{"compound": "YCoIrSi2", "space_group": "I-4m2, no. 119", "method": "r²SCAN", "absorption of a small sphere in water (400 to 700 nm) [μm²/μm³]": 18, "absorption of a small sphere in water (700 to 1350 nm) [μm²/μm³]": 5.7}